We ran r2SCAN on a (100) slab of CuNb₄Si in P4/mcc, tetragonal (terminated by a half-occupied layer of Cu, with Nb beneath) and found that its surface energy γ is 2.5 J/m^2.
When the (110) surface of NiCrO4 in Cmcm (ending in O over Cr and 2 O) is calculated with r2SCAN+U, the surface energy γ is 0.9 J/m^2.
We ran r2SCAN on the (001) surface of YbF3 in Pnma (ending in 2 F over F) and found that its surface energy γ is 0.8 J/m^2.
When the (11-20) surface of Sn3GeTe4 in R3m (ending in half a plane of Sn2Te2 over SnGeTe2) is calculated with r2SCAN+rVV10, the surface energy γ is 0.4 J/m^2.
When a (001) slab of FeNbAs in Pnma, orthorhombic (Fe-terminated, with As beneath) is calculated with r2SCAN, the surface energy γ is 1.6 J/m^2.
When a (001) slab of Sr₂NiSe₃O₉ in P1̄, triclinic (O-terminated, with Se, O, O and O beneath) is calculated with r2SCAN+U, the surface energy γ is 0.5 J/m^2.
We ran r2SCAN on a (001) slab of Ga₄Pt₄La₃ in Immm, orthorhombic (terminated by a half-occupied layer of LaPt₂, with La beneath) and found that its surface energy γ is 1.2 J/m^2.
We ran r2SCAN on a (110) slab of ZrPbF₆ in Cmme, orthorhombic (terminated by 2 F, with F beneath) and found that its surface energy γ is 0.4 J/m^2.
When the (001) surface of K4Ru2OCl10 in I4/mmm (ending in half a plane of K over Cl) is calculated with r2SCAN+rVV10, the surface energy γ is 0.3 J/m^2.
When a (001) slab of CrCa₂N₃ in P1̄, triclinic (N-terminated, with Ca beneath) is calculated with r2SCAN, the surface energy γ is 1.1 J/m^2.
When a (112̄0) slab of BiAgBa₃O₆ in R3̄c, rhombohedral (Ba₂O₂-terminated, with Ba beneath) is calculated with r2SCAN, the surface energy γ is 0.7 J/m^2.
We ran r2SCAN on a (401̄) slab of Mo₄Nb in C2/m, monoclinic (Mo4Nb-terminated, with Mo4Nb beneath) and found that its surface energy γ is 2.9 J/m^2.